Within LAK, NaLaIn2Br6 (R3, No. 146) (remark: doubtful) is found to have a hole effective mass (harmonic mean over directions) of 3.807 m0. Within r²SCAN, K$_{2}$SnBr$_{4}$ (potassium tin bromide) (C2/m, #12) is found to have a hole effective mass (harmonic mean over directions) of 1.014 m0. NaAg$_{2}$TiF$_{7}$ (sodium silver titanium fluoride) (Cm, #8) was studied in TASK (remark: doubtful), where its hole effective mass (harmonic mean over directions) equals 6.480 m0. Within rMS-RPBEl, YScAu$_{2}$O$_{6}$ (yttrium scandium gold oxide) (P2/m, #10) (remark: doubtful) is found to have a hole effective mass (harmonic mean over directions) of 0.978 m0. ordered Sc$_{0.5}$In$_{0.5}$N (Pmn2$_{1}$, #31) was studied in LDA, where its hole effective mass (harmonic mean over directions) equals 1.119 m0. Within optB86b-vdW, B6AsP3Sb2 (P1) is found to have a hole effective mass (harmonic mean over directions) of 0.271 m0. Within r²SCAN+rVV10, PtSiO$_{3}$ (C2/m, #12) (remark: doubtful) is found to have a hole effective mass (harmonic mean over directions) of 2.741 m0. Within PBEsol, CaAg2GeS4 (I222) (remark: doubtful: the gap is so narrow that the bands may be inverted) is found to have a hole effective mass (harmonic mean over directions) of 0.385 m0. SiGeS2Se2 (Imma) was studied in r²SCAN+D3(BJ) (remark: doubtful), where its hole effective mass (harmonic mean over directions) equals 1.099 m0. Mg3Zr2TiN6 (C2/m) was studied in PBEsol, where its hole effective mass (harmonic mean over directions) equals 0.459 m0, its G$_{VRH}$ equals 138.9 GPa, its VRH-averaged elastic modulus E equals 336.4 GPa, its highest zone-center phonon frequency of the computed cell equals 656.7 cm^-1, its formation energy referenced to the R-3m phases of MgTiN$_{2}$ and MgZrN$_{2}$ equals 21.56 meV per atom and its polycrystalline Poisson's ratio ν (Hill average) equals 0.211. Within optPBE-vdW, BeAlSiP$_{3}$ (Cc, #9) is found to have a hole effective mass (harmonic mean over directions) of 0.439 m0. Within r²SCAN, Ba3Sr3As4P2 (P-62m) is found to have a hole effective mass (harmonic mean over directions) of 0.683 m0. Within LDA, Y$_{3}$InS$_{6}$ (yttrium indium sulfide) (R3, #146) is found to have a hole effective mass (harmonic mean over directions) of 0.598 m0. Within r²SCAN, CuBiZrS$_{4}$ (copper bismuth zirconium sulfide) (Imma, #74) is found to have a hole effective mass (harmonic mean over directions) of 0.431 m0. Within PBEsol, Cs2KAg3C6 (C2/m) (remark: doubtful: it relaxed to a cell whose proportions differ from the given one's by over 8%) is found to have a hole effective mass (harmonic mean over directions) of 0.965 m0, a G$_{VRH}$ of 12.62 GPa, a VRH-averaged elastic modulus E of 32.76 GPa, a highest zone-center phonon frequency of the computed cell of 1974 cm^-1, a formation energy referenced to the P4/mmm phases of CsAgC$_{2}$ and KAgC$_{2}$ of 9.292 meV per atom and a polycrystalline Poisson's ratio ν (Hill average) of 0.298. Within PBEsol, LiScPtSn (F-43m) is found to have a hole effective mass (harmonic mean over directions) of 0.352 m0, a G$_{VRH}$ of 64.17 GPa, a VRH-averaged elastic modulus E of 162.8 GPa, a C$_{11}$ of 164.9 GPa and a C$_{12}$ of 93.72 GPa. Cu$_{2}$ZnSiS$_{2}$Se$_{2}$ (Fmm2, #42) was studied in r²SCAN+D3(BJ)-ATM, where its hole effective mass (harmonic mean over directions) equals 0.466 m0. Within rVV10, LuScCF2 (C2/m) (remark: doubtful) is found to have a hole effective mass (harmonic mean over directions) of 0.848 m0. Within HSE06, MgAl$_{2}$Se$_{4}$ (magnesium aluminum selenide) (I-42m, #121) (remark: doubtful) is found to have a hole effective mass (harmonic mean over directions) of 0.942 m0. CsRbH4As2 (Pm) was studied in r²SCAN+rVV10, where its hole effective mass (harmonic mean over directions) equals 0.609 m0. Within r²SCAN+D3(BJ)-ATM, CsRb2MgI5 (Immm) (remark: doubtful) is found to have a hole effective mass (harmonic mean over directions) of 1.382 m0. ordered Hf$_{0.5}$Zr$_{0.5}$SnS$_{4}$ (Cm, #8) was studied in vdW-DF3-opt1, where its hole effective mass (harmonic mean over directions) equals 0.814 m0 and its formation energy referenced to the P3m1 phases of ZrSnS$_{4}$ and HfSnS$_{4}$ equals 0.205 meV per atom. HfZr2O6 (Cm) was studied in MVS (remark: doubtful), where its hole effective mass (harmonic mean over directions) equals 2.017 m0. barium orthothiophosphate (R-3m, #166) was studied in r²SCAN+D3(BJ)-ATM (remark: doubtful), where its hole effective mass (harmonic mean over directions) equals 1.055 m0. SrCaGe (strontium calcium germanide) (F-43m, #216) was studied in r²SCAN, where its hole effective mass (harmonic mean over directions) equals 0.629 m0. Within TASK, Zn$_{3}$Mg$_{3}$Se$_{5}$Te (P3m1, #156) is found to have a hole effective mass (harmonic mean over directions) of 0.544 m0. Li$_{2}$MgCl$_{2}$Br$_{2}$ (Cmmm, #65) was studied in r²SCAN (remark: doubtful), where its hole effective mass (harmonic mean over directions) equals 0.935 m0. Within r²SCAN, K2Ca2BiAs (P4mm) (remark: doubtful) is found to have a hole effective mass (harmonic mean over directions) of 1.864 m0. AgMg$_{2}$GaSe$_{4}$ (silver magnesium gallium selenide) (I-42m, #121) was studied in PBEsol, where its hole effective mass (harmonic mean over directions) equals 0.408 m0, its G$_{VRH}$ equals 16.20 GPa, its VRH-averaged elastic modulus E equals 44.13 GPa, its C$_{11}$ equals 67.84 GPa and its C$_{12}$ equals 48.38 GPa. Within rVV10, Pd2GeO6 (C2/m) is found to have a hole effective mass (harmonic mean over directions) of 2.323 m0, a G$_{VRH}$ of 45.49 GPa, a VRH-averaged elastic modulus E of 114.4 GPa and a polycrystalline Poisson's ratio ν (Hill average) of 0.258. Within PBEsol, ordered BeSnP$_{0.5}$As$_{1.5}$ (C2, #5) is found to have a hole effective mass (harmonic mean over directions) of 0.167 m0, a G$_{VRH}$ of 44.77 GPa, a VRH-averaged elastic modulus E of 110.6 GPa, a polycrystalline Poisson's ratio ν (Hill average) of 0.235 and an isotropic aggregate V$_{P}$ of 5.092 km s⁻¹. Ge$_{4}$S$_{7}$O (P1, #1) was studied in LDA, where its hole effective mass (harmonic mean over directions) equals 0.610 m0 and its formation energy referenced to the P41212 phases of GeO$_{2}$ and GeS$_{2}$ equals 30.73 meV per atom.